Simulation summary

r2SCAN meta-GGA gives an O atom (bonded to 2 In and 1 Ga; 3.61 Å from the defect) at an O vacancy (charge +2; the missing O was bonded to 2 In and 1 Zn; nearest metals In at 2.2 Å, Ga at 2.4 Å, Zn at 2.7 Å, Ga at 3.0 Å and In at 3.0 Å) in amorphous InGaZnO4 (a-InGaZnO4) (remark: such values missed their lab check; a learned potential made the glass; the sign means little, as η is near 1) a ¹⁷O quadrupole coupling constant (C_Q) of 4.10 MHz and a quadrupolar asymmetry of 0.94.